r2SCAN meta-GGA run on K2LaBiO4 in No. 10 finished: volume per atom = 17.9 Å³ per atom